{"compound": "MgCd4S5", "space_group": "R3m", "system": "-3.6% biaxial strain in the (11-20) plane", "method": "PET-MAD-S 1.6 (machine-learned potential)", "remark": "without LO-TO splitting", "highest phonon wavenumber at q = 0 (without LO–TO splitting) [cm^-1]": 389}
{"compound": "Mg2ScPd2", "space_group": "C2/m", "method": "WC", "density of states within about 0.2 eV of the Fermi energy [states/eV per atom]": 0.505}
{"compound": "MgZnSn2O6", "space_group": "Imm2", "method": "MS1", "E_mix (ref. ZnSnO3 and MgSnO3, both Amm2) [meV/atom]": 0.381}
{"compound": "KSe", "space_group": "P-6m2", "method": "DFT-PBEsol", "lowest zone-center optical phonon frequency (negative if imaginary) [cm^-1]": 33.31}
{"compound": "D022 NbPd3", "space_group": "I4/mmm", "system": "-0.5% biaxial strain in the (110) plane", "method": "DFT-r2SCAN", "lowest zone-center optical phonon frequency (negative if imaginary) [cm^-1]": 147.8}
{"compound": "Ti2RuB2", "space_group": "P4/mbm", "method": "DFT-PBEsol", "density of states within about 0.2 eV of the Fermi energy [states/eV per atom]": 0.201}
{"compound": "Ga5AlP2As4", "space_group": "R3", "method": "DFT-PBEsol", "remark": "doubtful", "total (electronic + ionic) dielectric constant": 13}
{"compound": "In3Ga3SSe5", "space_group": "Cm", "system": "+1% isotropic strain within the (001) plane", "method": "DFT (LDA)", "calculated E_g^dir [eV]": 0.502}